WMnPt<sub>2</sub> (P4/mmm) by r²SCAN => ρλ along the worst axis 17.1 ×10⁻¹⁶ Ω m²
Cu<sub>4</sub>CoBr<sub>6</sub>F (Cm) by r2SCAN+U => density of states at the Fermi level 0.70 per eV per atom
La2RuCu2 (C2/m) by r²SCAN => atomic volume 22.7 Å3/atom
WCo<sub>5</sub>Ga<sub>4</sub> (P4/mmm) by r²SCAN => ρλ along the worst axis 44.6 ×10⁻¹⁶ Ω m², degree of spin polarization of the current 1 %
BaSb<sub>2</sub>B<sub>2</sub>O<sub>7</sub> (R32) by r2SCAN shifted to the HSE06 gap => refractive index at 589 nm (E ⊥ c) 2.13, refractive index at 589 nm for light polarized along c 1.91
HfNi2Al5 (I4/mmm) by r²SCAN => ε″ (interband, 0.5 eV) 33, ε″ (interband, 0.75 eV) 34, ε″ (interband, 1 eV) 35, ε″ (interband, 1.25 eV) 26, ε″ (interband, 1.5 eV) 26, ε″ (interband, 2 eV) 20
Ti4ZnC2As (P-6m2) by r²SCAN => C<sub>abs</sub>/V of a small sphere in water (400–700 nm) 15 μm²/μm³, C<sub>abs</sub>/V of a small sphere in water (700–1350 nm) 7.0 μm²/μm³
FeCoGaGe (F-43m) by r²SCAN => per-atom electron population of the occupied Ga(4p) states 2.3, gallium 4p band centre (filled states only, Fermi level at zero) -5.02 eV, per-atom electron population of the occupied Ge(4s) states 1.3, germanium 4s band centre (filled states only, Fermi level at zero) -10.03 eV, per-atom electron population of the occupied Ge(4p) states 2.9, germanium 4p band centre (filled states only, Fermi level at zero) -5.06 eV